Simulation summary

When a neutral vacancy on the Ag sublattice (V<sub>Ag</sub>) in orthorhombic MgAg<sub>2</sub> intermetallic (Cmcm) (36-atom supercell) is calculated with DFT-PBEsol, the average DOS within approximately ±0.4 eV of the Fermi level is 0.330 states/eV per atom. We ran DFT-PBEsol on the (111) surface of cuprite (copper(I) oxide) (7.3 Å slab) and found that its electron affinity (EA) is 4.26 eV. Measurements on Cu2O (cuprite, Pn-3m) find an electron affinity of 3.1 eV (300 K, approximate).